{"compound": "Ge3Si2C", "space_group": "P3m1", "system": "neutral O interstitial, 24-atom cell, from the pure elements", "method": "DFT (r2SCAN)", "formation energy [eV]": -3.51}
{"compound": "ordered Ta0.2Nb0.8N", "space_group": "P-6m2", "system": "neutral niobium vacancy defect (site 1 of 2), 40-atom cell, from the pure elements", "method": "DFT (r2SCAN)", "formation energy [eV]": 3.95}
{"compound": "InTi2N", "space_group": "P63/mmc", "system": "neutral antisite indium on the titanium sublattice, 32-atom cell, from the pure elements", "method": "DFT (r2SCAN)", "formation energy [eV]": 3.89}
{"compound": "CdO", "space_group": "Fm-3m", "system": "neutral O vacancy, 32-atom cell, O-rich", "method": "DFT-LDA", "formation energy [eV]": 3.00}
{"compound": "ordered Bi2Se1.5Te1.5", "space_group": "Cm", "system": "neutral antisite selenium on the bismuth sublattice (site 1 of 4), 30-atom cell, from the pure elements", "method": "rVV10", "formation energy [eV]": 1.85}
{"compound": "ordered LaMg0.75Zn0.25", "space_group": "Im-3m", "system": "neutral magnesium vacancy defect, 32-atom cell, from the pure elements", "method": "DFT (r2SCAN)", "formation energy [eV]": 0.96}
{"compound": "Al11La3", "space_group": "C2/m", "system": "neutral aluminum vacancy defect (12-fold site), 28-atom cell, La-rich", "method": "DFT (PBE)", "remark": "doubtful: it includes the strain energy of another functional's geometry", "formation energy [eV]": 0.72}
{"compound": "B12AsP", "space_group": "R3m", "system": "neutral antisite arsenic on the phosphorus sublattice, 56-atom cell, from the pure elements", "method": "DFT-LDA", "remark": "doubtful: it includes the strain energy of another functional's geometry", "formation energy [eV]": 0.78}
{"compound": "Zn2MgO3", "space_group": "I-4m2", "system": "neutral oxygen vacancy defect (next to 4 Zn), 30-atom cell, from the pure elements", "method": "DFT (PBEsol)", "formation energy [eV]": 3.82}
{"compound": "B2 YAu", "space_group": "Pm-3m", "system": "neutral Au-on-Y antisite, 32-atom cell, Au-rich", "method": "SevenNet-l3i5 (machine-learned potential)", "formation energy [eV]": -1.08}
{"compound": "GeSi2N4", "space_group": "Pm", "system": "neutral germanium vacancy defect (site 2 of 2), 28-atom cell, from the pure elements", "method": "DFT (PBEsol)", "remark": "doubtful: it includes the strain energy of another functional's geometry", "formation energy [eV]": 9.33}
{"compound": "ordered Hf0.5Zr0.5O2", "space_group": "I41/a", "system": "neutral interstitial hafnium, 24-atom cell, from the pure elements", "method": "PW91", "remark": "doubtful: it includes the strain energy of another functional's geometry", "formation energy [eV]": 3.60}